DFT results

HSE06 ΔSCF on r²SCAN+rVV10 geometries gives an F atom (bonded to Si; one of 2 alike) of intact adsorbed SiF2 on clean (100) surface of silicon with p(2×2) ordering of buckled dimers (coverage 0.85 per nm²) (remark: its lab check passed, but had no case like this) a F 1s core ionization energy (relative to the vacuum level of the surface with no adsorbate, calibrated using one experimental peak) of 690.90 eV. PBEsol ΔSCF on r²SCAN+rVV10 geometries predicts that an F atom (bonded to Al of the surface) of the adsorbed product of the step MoF6 → MoF5* + F* on clean (0001) face of Al$_2$O$_3$ in the alpha phase (coverage 0.73 per nm²) (remark: its lab check passed, but had no case like this; the product may have lower forms) has a F 1s core ionization energy (relative to the vacuum level of the surface with no adsorbate, calibrated using one experimental peak) of 689.04 eV.